First-principles data

## Cs3SbSe4 in Cmc21, No. 36
r2SCAN+rVV10 results
density: 4.34 g/cm3
energy relative to the most stable decomposition products: 30 meV per atom
E_coh: 3.05 eV atom⁻¹

## wurtzite LiF
PBEsol results
density: 2.16 g/cm3
measured: LiF (Fm-3m): density = 2.6 g/cm³ (single crystal, 293 K)

## ThSb2 in P4/nmm
r²SCAN results
density: 8.82 g/cm3
energy relative to the most stable decomposition products: -61 meV per atom
E_coh: 4.60 eV atom⁻¹
DOS at the Fermi level: 0.34 per eV per atom

## CaNH in R3m, No. 160
r2SCAN+rVV10 results
density: 2.75 g/cm3
energy relative to the most stable decomposition products: 35 meV per atom
E_coh: 4.06 eV atom⁻¹

## NaCu3Pb5 in P6/mmm, No. 191
r²SCAN results
density: 9.21 g/cm3
energy relative to the most stable decomposition products: 122 meV per atom
DOS at the Fermi level: 0.28 per eV per atom

## Cu2ZrBr6 in P-3, No. 147
r2SCAN+rVV10 results
density: 4.81 g/cm3
energy relative to the most stable decomposition products: 37 meV per atom
E_coh: 3.57 eV atom⁻¹

## LiGaH4 in I41/a, No. 88
r2SCAN+rVV10 results
density: 2.35 g/cm3
energy relative to the most stable decomposition products: 42 meV per atom
E_coh: 2.45 eV atom⁻¹

## Ti3Ga in I4/mmm, No. 139
r²SCAN results
density: 5.43 g/cm3

## Li2GeF6 in P-31m, No. 162
r²SCAN results
density: 3.85 g/cm3
E_coh: 4.32 eV atom⁻¹

## KNaPdTe2 in Cmc21, No. 36, non-spin-polarized
r²SCAN results
density: 4.39 g/cm3
E_coh: 2.95 eV atom⁻¹

## Na3Al3(BO3)4 in I-43d, No. 220
r²SCAN results
density: 2.07 g/cm3
energy relative to the most stable decomposition products: 32 meV per atom
E_coh: 6.06 eV atom⁻¹

## Ba4AgPbP in P4/mmm, No. 123
r²SCAN results
density: 5.65 g/cm3
energy relative to the most stable decomposition products: 87 meV per atom
E_coh: 3.20 eV atom⁻¹
DOS at the Fermi level: 0.26 per eV per atom